Calculated properties

Pt3Sc2Si5 in Cmc21, No. 36 by r²SCAN → small-sphere absorption in water over the 400–700 nm range 9.9 μm²/μm³, small-sphere absorption in water over the 700–1350 nm range 3.7 μm²/μm³
Sc3Ir4Al8 in Fm-3m by r²SCAN → small-sphere absorption in water over the 400–700 nm range 16 μm²/μm³, small-sphere absorption in water over the 700–1350 nm range 8.6 μm²/μm³
Ni2Ge in P21/m, No. 11 by r²SCAN → small-sphere absorption in water over the 400–700 nm range 19 μm²/μm³, small-sphere absorption in water over the 700–1350 nm range 4.0 μm²/μm³
RhMo4V5 in P4/mmm, No. 123 by r²SCAN → small-sphere absorption in water over the 400–700 nm range 10 μm²/μm³, small-sphere absorption in water over the 700–1350 nm range 3.0 μm²/μm³
SnNi3Mg2 in R-3m, No. 166 by r²SCAN → small-sphere absorption in water over the 400–700 nm range 21 μm²/μm³, small-sphere absorption in water over the 700–1350 nm range 5.0 μm²/μm³
In in P63/mmc, No. 194 by r²SCAN → small-sphere absorption in water over the 400–700 nm range 3.1 μm²/μm³, small-sphere absorption in water over the 700–1350 nm range 0.82 μm²/μm³
Ga4Pt4Mg3 in Immm, No. 71 by r²SCAN → small-sphere absorption in water over the 400–700 nm range 22 μm²/μm³, small-sphere absorption in water over the 700–1350 nm range 3.7 μm²/μm³
ZnAu2Ba in R-3m, No. 166 by r²SCAN → small-sphere absorption in water over the 400–700 nm range 30 μm²/μm³, small-sphere absorption in water over the 700–1350 nm range 5.6 μm²/μm³